First-principles data

- Nb4N3 in I4/mmm, tetragonal, Pt in solid solution, rich limits set by the pure elements or spontaneous vacancies, ignoring other compounds: optB86b-vdW on r2SCAN geometries (remark: the same calculation in r2SCAN missed its lab check) equilibrium activation energy for diffusion by the Nb vacancy mechanism, relative to its most stable site (Nb-rich limit) 4.96 eV, equilibrium E_a for Nb-vacancy-assisted diffusion from the ground-state site, N-rich 2.95 eV